Calculated properties

- Si-N bond breaking in silicon nitride (modeled by the cluster Si(NH2)3-NH2) by an aqueous etchant of HF plus H3PO4, 3 additional explicit water molecules, 1 M preassociated etchant, associative pathway: LC-ωPBE-D3(BJ)/SMD//B3LYP-D4 (remark: this method missed its lab check; the change with temperature is unreliable; another of the molecules may react from a side branch more easily; ωB97M-V's Si-N barriers are far below those from measured etch rates) log10 k (Eyring, per bond, k in s⁻¹, 80 °C, 1 M preassociated etchant) 6.7, log10 k (Eyring, per bond, k in s⁻¹, 160 °C, 1 M preassociated etchant) 7.9